Calculated properties

crystal; symmetry; functional; width of hyperbolic range [eV]; mean interband ε2 from 800 to 2500 nm
Al2Pd3Ca; P6/mmm, hexagonal; r2SCAN; 0.00; 36
AgIr2Y5; I4/mcm, tetragonal; r2SCAN; 0.00; 43
Bi2GaAu2; C2/m, monoclinic; r2SCAN; 0.00; 64
LaRhPdGa2; P4/nmm; r2SCAN; 0.00; 44
IrV2Nb; P42/mmc, tetragonal; r2SCAN; 0.00; 65
Mn2FeZn; P4mm; r2SCAN; 0.00; 54
PtRh5Zr2; Pbam, orthorhombic; r2SCAN; 0.00; 37
La6Te3SeS2; C2/m, monoclinic; r²SCAN+rVV10; 0.12; 29
Cu2ZrY; P4/mmm, tetragonal; r2SCAN; 0.00; 34
Au2AgMg3; P4/mmm, tetragonal; r2SCAN; 0.00; 26
Al3Ga3Y2; Pmmm, orthorhombic; r2SCAN; 0.00; 18
AlCu4Lu; Cmmm, orthorhombic; r2SCAN; 0.00; 30
Sn4InTe5; Immm, orthorhombic; r²SCAN+rVV10; 0.00; 37
Pd3MgCa2; R-3m, rhombohedral; r2SCAN; 0.00; 36
Al5CrSc; P4/mmm, tetragonal; r2SCAN; 0.20; 32
Ga4In; I4/mmm, tetragonal; r2SCAN; 0.00; 63
RhNiSrAs2; P4/nmm, tetragonal; r2SCAN; 0.00; 29
ScTeS; Cmcm; r²SCAN+rVV10; 0.88; 2.6
Pt2IrFe5; I4/mmm, tetragonal; r2SCAN; 0.00; 31
Al14GaGe; Amm2, orthorhombic; r2SCAN; 0.00; 117
Pd2In2Sn; Pmmn; r2SCAN; 0.00; 34
Pd5CaAs2; Immm, orthorhombic; r2SCAN; 0.00; 32
MoTiB2; Amm2, orthorhombic; r2SCAN; 0.00; 44
Hf3RhIr2; P4/mmm; r2SCAN; 0.00; 26